Task: estimate the r²SCAN result for NaMg₃Al₈ [#156].
Answer: density ρ 2.30 g/cm^3, decomposition energy (negative if stable) 16 meV/atom, energy of cohesion 2.91 eV per atom and total density of states (TDOS) at EF 0.43 per eV per atom

Q: What does HSE give for AgBe2AlTe4 [I-4]?
A: The hole Fermi surface complexity factor (HSE06) is 0.8, the hole mass mh along the lowest-mass direction with the HSE06 hybrid functional is 0.47 m₀, the HSE06 hole effective mass along the heaviest direction is 0.54 m₀, the smallest HSE06 direct gap between the top two valence bands near the band edge is 0.06 eV, the assured valence-band Fermi surface complexity factor Nv*K* from HSE06 is 0.8 and the assured hole density-of-states effective mass (HSE06) is 0.44 m₀.